DFT results

Crystal  Space group  Case  Method  Remark  Result
tetragonal strontium platinum oxide (Sr3PtO4)  I4/mmm  -  GGA-PBEsol  -  static dielectric constant 31.5
CuNb2Sb3  P-4m2  +1.5% uniaxial strain along [001], other dimensions held  PET-MAD-S 1.6 (machine-learned potential)  -  lowest optical phonon at the zone centre (negative if imaginary) 86.04 cm⁻¹
orthorhombic scandium gallium aluminum nitride (ScGaAl2N4)  Cmmm  -1.5% uniaxial strain along [100]  PET-OMAD-S (machine-learned potential)  without LO-TO splitting  highest zone-center phonon 747 cm-1
Rb2SeBr4  I4/mmm  -1% biaxial strain in the (110) plane  r²SCAN  -  strain normal to the (110) plane 0.759 %